First-principles data

- GaMg$_{3}$N (310) (Pm-3m, no. 221): DFT-PBEsol γ$_{surf}$ 1.11 J/m^2
- In$_{2}$TlS$_{4}$ (311) (Fd-3m, no. 227): DFT (r2SCAN) γ$_{surf}$ 0.22 J/m^2
- BiInLiNa (001) (P4/nmm, no. 129): DFT (r2SCAN) γ$_{surf}$ 0.40 J/m^2
- Bi2PTe3Br3 (P31m), (0001) surface: r²SCAN+rVV10 γ$_{surf}$ 0.17 J/m^2
- WYBaRbO$_{6}$ (110) (P4$_{2}$/mmc, no. 131): DFT (r2SCAN) γ$_{surf}$ 1.02 J/m^2
- TiNb2V2O6 (Cmcm), (310) surface: r²SCAN+U γ$_{surf}$ 1.74 J/m^2
- CuCOPF$_{6}$ (311) (P2$_{1}$3, no. 198): r²SCAN+U+rVV10 (remark: perhaps lowered by a distortion) γ$_{surf}$ 0.14 J/m^2
- RbRuC$_{3}$N$_{3}$ (210) (Fm-3m, no. 225): r²SCAN+rVV10 (remark: perhaps lowered by a distortion) γ$_{surf}$ 0.90 J/m^2
- Pd$_{3}$Ca$_{6}$SrO$_{12}$ (22-1) (C2, no. 5): DFT (r2SCAN) (remark: may be polar) γ$_{surf}$ 1.28 J/m^2
- AlMgSiP$_{3}$ (401) (C222, no. 21): DFT (r2SCAN) (remark: may be polar) γ$_{surf}$ 1.01 J/m^2
- Li2Cd3GeTe3Se2S (P1), (001) surface: r²SCAN+rVV10 γ$_{surf}$ 0.40 J/m^2
- InTi$_{2}$N MAX phase (20-21): DFT (r2SCAN) γ$_{surf}$ 1.63 J/m^2